First-principles data

1. hydroxylated (0001) surface of hexagonal La2O3 with 10.0 OH groups per nm², O atom (in CHO2; bonded to C, and to 2 La of the surface; accepting an H bond from O) of the adsorbed product of the step OH* + HCOOH → O2CH* + H2O, surface coverage 0.83 nm⁻²: r²SCAN on r²SCAN+rVV10 geometries (remark: one of several forms of this termination; the surface is metastable, as it has a lower form; the product may have lower forms) Bader charge of O (ground state) -1.30 e
2. o-hafnia [Pca21], In dopant on a Hf site, net spin moment: 1 μB for charge 0, 0 μB for charge -1: HISS (remark: the same atoms are lower as another defect; the host itself traps this carrier about as well; this method missed its lab check) transition level above valence band (0/-1) 1.13 eV, transition level below conduction band (0/-1) 5.84 eV
3. reaction MoCp(CO)2* → Mo(CO)2* + (Cp)* on Mo(110) precovered with 11.4 O per nm², 1.75 nm² surface supercell: rev-vdW-DF2 (remark: this method missed its lab check on clean surfaces' barriers; the layer has a lower arrangement that the search missed; the barrier may be far too high, as the path may not begin at the reactant's lowest pose; the surface itself rearranges; the layer rearranges into a higher form than its reference, and a lower one may exist; the saddle is mainly another motion than the bond's breaking; the clean surface's cell may differ in width) energy of the transition state less that on the clean surface, both relative to the gas 3.20 eV
4. ordered Mg0.125Zn0.875Se [F-43m], In dopant on a Mg site, ordered structure, atoms exchanged with the bulk elements: HSE06 (remark: not checked against measurements) formation energy with Fermi level in mid gap 1.44 eV, most stable charge with Fermi level in mid gap 1 e, formation energy with Fermi level at valence band top (charge +1) 0.19 eV
5. reaction Ni(CH2CHCH2)(Cp)* → Ni(CH2CHCH2)* + (Cp)* on Ni-terminated δ-Ni2Si(100) (axes b < a < c) precovered with 13.4 Si per nm², 1.05 nm² surface supercell: harmonic transition-state theory on RPBE//rev-vdW-DF2 (remark: the surface itself rearranges; DFT didn't follow the whole path; may be too fast, as any rise to the separated fragments isn't counted) log10 of the forward rate constant in s⁻¹ (200 °C) 7.2, log10 of the forward rate constant in s⁻¹ (300 °C) 8.2, log10 of the forward rate constant in s⁻¹ (400 °C) 8.9
6. Al3Hf [I4/mmm], substrate-free layer, 1.88 nm thick, parallel to the (101) plane, D0₂₂ phase, N = 21 layers, Al-terminated both sides, cut at 0.90 Å above the next Al layer: RPBE on rescaled r²SCAN geometries (remark: partly reconstructed from the ideal cut) density of states at the Fermi level 0.297 states/(eV atom)
7. WF6 + HBr → WBrF5 + HF protolysis transition state in the gas phase, on the singlet potential energy surface: ωB97X-D3(BJ) H-F distance (forming bond) 1.27 Å, H-F Mayer bond order (forming bond) 0.30
8. amorphous In-Ga-Zn oxide (In:Ga:Zn = 1:1:2), O atom (bonded to 2 In and 1 Zn; 3.68 Å from the defect) at an O vacancy (charge +2; the missing O was bonded to 2 In and 2 Zn; nearest metals Zn at 2.3 Å, In at 2.3 Å, In at 2.4 Å, Zn at 2.9 Å and Zn at 3.2 Å): LAK on r²SCAN geometries (remark: such values missed their lab check; a learned potential made the glass; includes a lasting rearrangement of the glass) quadrupole coupling C_Q of ¹⁷O 3.71 MHz
9. the first transition state in the aqueous cleavage of the Ge-F bond of Ge(OH)3-F by HF, 3 further explicit waters, etchant at 1 mol/L, associative path; at this point: Ge-F forms and H transfer: B3LYP-D4/C-PCM Ge-F distance (bond to the leaving group) 1.781 Å, magnitude of the imaginary frequency 139 cm-1, Ge-F distance (forming bond) 2.409 Å, angle between the forming bond and the bond to the leaving group 172 degrees
10. β-Si3N4(0001), bare and reconstructed, one impact of a neutral 50 eV Ar atom, incident at 75° from the normal, on a line that passes 0.98 Å from N at the top and 1.38 Å from Si 0.6 Å below the top, slab at 0 K, depths below the host's highest atom, negative above it: r²SCAN molecular dynamics (remark: one trajectory, not a mean) distance from the projectile to its nearest atom (at 25.9 fs) 2.69 Å, distance from the projectile to its nearest atom (at 30.1 fs) 2.59 Å, distance from the projectile to its nearest atom (at 53.9 fs) 1.63 Å, distance from the projectile to its nearest atom (at 75 fs) 2.36 Å, distance from the projectile to its nearest atom (at 99.2 fs) 3.12 Å, distance from the projectile to its nearest atom (at 128.1 fs) 3.92 Å
11. conversion of adsorbed cod and O into adsorbed cyclo[CH2CH2CHCHCH2CHCHCH] and OH on Ir(100), cod: 1,5-cyclooctadiene: harmonic transition-state theory on optB88-vdW//rev-vdW-DF2 (remark: the same calculation in rev-vdW-DF2 missed its lab check on barriers) log10 of the forward rate constant in s⁻¹ (200 °C, per site at unit coverages) 3.1, log10 of the forward rate constant in s⁻¹ (300 °C, per site at unit coverages) 4.7, log10 of the forward rate constant in s⁻¹ (400 °C, per site at unit coverages) 5.9, log10 of the backward rate constant in s⁻¹ (300 °C, per site at unit coverages) -0.6
12. amorphous In-Ga-Zn oxide (In:Ga:Zn = 2:1:3), O atom (bonded to 2 Ga and 2 Zn at 1.84 to 2.14 Å), defect-free, quenched sample 7: LAK on r²SCAN geometries (remark: such values missed their lab check; a learned potential made the glass; the sign means little, as η is near 1) quadrupole coupling C_Q of ¹⁷O -2.74 MHz
13. gallium(III) phosphide, complex of a Mg dopant on a Ga site and a P vacancy, most stable geometry for each charge state: DD-r²SCAN (remark: not checked against measurements) lowest principal value of the elastic dipole (positive if it expands the crystal) (charge 0) -5.2 eV, middle principal value of the elastic dipole (positive if it expands the crystal) (charge 0) -4.7 eV, highest principal value of the elastic dipole (positive if it expands the crystal) (charge 0) -1.1 eV
14. arsenic vacancy with O added, close to the interface between Al2O3 and Ga-terminated GaAs(001), 1.7 Å from interface 1 into the GaAs, whose upper (001) face is cation-terminated and abuts Al2O3: HSE06 (remark: one site in one model; the defect moves or rebonds away from this site; includes a wider rearrangement of the stack; a lower state of another sort isn't counted; not checked against measurements) passivation reaction energy (negative if exothermic) exchanging atoms with O2 molecules (Fermi level at mid-gap of GaAs) -3.07 eV, passivation reaction energy (negative if exothermic) from H2O, releasing H2 (Fermi level at mid-gap of GaAs) -0.46 eV
15. non-polar orthorhombic (Pbcn) HfO2 with N on 3.12% of the anion sites and compensating vacancies on 1.56% of the O sites, Hf32O61N2 supercell in its lowest-energy orientation, clamped to the -2% biaxially strained (001) plane of the polar phase: r²SCAN+rVV10 (remark: not checked against measurements) energy relative to the polar Pca21 film 60.0 meV per formula unit
16. GaF3(01-12) at its fivefold site, reaction Ga(C2H5)3* → Ga vacancy + Ga(C2H5)3(g) at a top Ga atom (originally bonded to 5 F), 2.01 nm² cell: rev-vdW-DF2//r²SCAN+rVV10 (remark: not checked against measurements; a state may be metastable) desorption energy of the etch product 2.09 eV